Calculated properties

RPBE run on single Mo adatom on Cu(100) with Cr in a quarter of its top layer (remark: not checked against measurements; the program warned about an electronic state; functionals disagree on its spin; the added element's arrangement is assumed) finished: E_exch, barrier for swapping with a top-layer atom = 0.559 eV